First-principles data

| Crystal | Space group | Case | Method | Result |
|---|---|---|---|---|
| Li2Zn3O4 | P-4m2, no. 115 | partner: Pt(111) | r2SCAN | work of adhesion to Pt(111) by r2SCAN 0.70 J/m²; wetting ratio with Pt(111) by r2SCAN 0.20 |
| PbHfO4 | P2/c | partner: Pt(111), face: (0 0 1) | r2SCAN | work of adhesion to Pt(111) by r2SCAN 1.94 J/m² |